V$_2$Rh$_3$O$_{10}$ (space group P4$_2$/mnm, tetragonal) (double counting: following, bands: pbesol, kelvin: 600) was studied in PBEsol+DMFT at 600 K (remark: with its metals' d counts shifted unequally), where its quasiparticle weight by DMFT equals 0.82.